Calculations on Pt6Li6Zn2SnGe [Fmm2] with LDA yield a density of states within about 0.4 eV of the Fermi energy of 0.394 states/eV per atom.
Calculations on Fe13Co3 [P4/mmm] with GGA-PBE yield a density of states within about 0.4 eV of the Fermi energy of 0.658 states/eV per atom, a spin polarisation of the electronic states near the Fermi level of -3.96 % and a largest atomic spin magnetic moment of 2.609 Bohr magnetons.
With rev-vdW-DF2, we obtain for Nb2WMoS8 [P-6m2] (uniaxial strain ε = +0.5% along [11-20]) (remark: doubtful) a density of states within about 0.4 eV of the Fermi energy of 0.362 states/eV per atom.
Calculations on NbNiSi [F-43m] with r²SCAN (remark: doubtful) yield a density of states within about 0.4 eV of the Fermi energy of 0.817 states/eV per atom.